Simulation summary

ZnBeCaTe₃ in P3m1; DFT-r2SCAN; hole mass (harmonic mean over directions): 0.480 m_e
CsRbLi2BrCl3 in Cm; DFT-PBEsol (remark: doubtful); hole mass (harmonic mean over directions): 2.033 m_e
ordered Hg₀.₂₅Mg₀.₇₅S in R3m; DFT-PBEsol; hole mass (harmonic mean over directions): 0.418 m_e; shear modulus (Hill average): 17.15 GPa; Young's modulus (Hill average): 46.84 GPa; elastic constant C11: 87.73 GPa; elastic constant C12: 47.23 GPa
LiAg3In2Cl6 in C2; WC; hole mass (harmonic mean over directions): 1.205 m_e
ordered MgSi₀.₅Ge₀.₅O₃ in C2/m; DFT-PBEsol (remark: doubtful: two programs disagree under PBEsol); hole mass (harmonic mean over directions): 2.019 m_e
MoKCs₂Br₃F₃ in Fmm2; HSEsol (remark: doubtful); hole mass (harmonic mean over directions): 5.331 m_e
AgYS₂ in P3̄m1; DFT-PBEsol; hole mass (harmonic mean over directions): 0.373 m_e; shear modulus (Hill average): 15.85 GPa; Young's modulus (Hill average): 44.40 GPa; elastic constant C11: 122.7 GPa; elastic constant C12: 51.16 GPa
Cd₂Tl₃Cl₇ in I4/mmm; DFT-PBEsol (remark: doubtful); hole mass (harmonic mean over directions): 0.987 m_e
MnFrBr₂Cl in Cmcm; DFT-PBEsol (remark: not the ground state; doubtful); hole mass (harmonic mean over directions): 1.094 m_e
MgK₂GeS₄ in I4̄2m; DFT-r2SCAN (remark: doubtful); hole mass (harmonic mean over directions): 1.496 m_e
Hf₂PbCaO₆ in Imm2; MS2; hole mass (harmonic mean over directions): 1.676 m_e
Al4SnSiTe2 in I-4; r2SCAN-L; hole mass (harmonic mean over directions): 0.253 m_e
Ca₂SrRa₃Se₃Te₃ in Cm; N12; hole mass (harmonic mean over directions): 0.434 m_e
Cd₄BeSSe₄ in Imm2; DFT-PBEsol; hole mass (harmonic mean over directions): 0.210 m_e; shear modulus (Hill average): 18.76 GPa; Young's modulus (Hill average): 50.80 GPa; Poisson's ratio (Hill average): 0.354; longitudinal speed of sound in a polycrystal: 3.925 km/s
SnCdLi₂Te₄ in I4̄; SOGGA11; hole mass (harmonic mean over directions): 0.604 m_e
ordered Cd₀.₈Mg₀.₂S in I4̄m2; DFT-PBEsol; hole mass (harmonic mean over directions): 0.381 m_e; shear modulus (Hill average): 17.67 GPa; Young's modulus (Hill average): 48.30 GPa; elastic constant C11: 90.60 GPa; elastic constant C12: 38.00 GPa